hybrid DFT (HSE06) gives CaBi2HfO6 (#146) ((0001)-plane biaxial strain: -1.2%) a lattice strain perpendicular to the (0001) planes of 0.418 %. DFT-PBEsol predicts that BaPtWO6 (#149) (remark: doubtful) has an average electron effective mass of 2.36 mₑ. DFT-PBEsol predicts that BeCdGe2P4 (I-4) has a bulk modulus B_0 of 81 GPa. PET-MAD-S 1.6 (machine-learned potential) gives Ca2RuIrGaSi (#25) a frequency of the lowest Γ-point optical mode (negative values denote imaginary frequencies) of 124.2 1/cm. r²SCAN+rVV10 predicts that Nb2GaC MAX phase (#194) has a heat of formation of -0.6 eV/atom. DFT (r2SCAN) predicts that TaNb3As2P2 (#8) ((001)-plane biaxial strain: -3.6%) has a longest Nb–X distance (X = first-shell neighbor) of 2.645 angstrom and a lattice strain perpendicular to the (001) planes of 3.229 %. DFT (LDA) gives Hg3ZnSe2Te2 (Amm2) a heat of formation of -0.2 eV/atom. DFT (LDA) gives Ga2Al4N5P (P3m1) a calculated band gap E_g of 0.0 eV.